Computed values

* C interstitial near the SiO2/4H-SiC(1-100) interface, 6.2 Å into 4H-SiC from interface 2, configuration with 1 C + 2 Si neighbours in the +2 state and 4 Si neighbours in the -2 state: DFT (r2SCAN) (remark: one site in one model; its depth differs with its charge; the same calculation in HSE06 missed its lab check) Et − Ev (0/-1), 4H-SiC 2.00 eV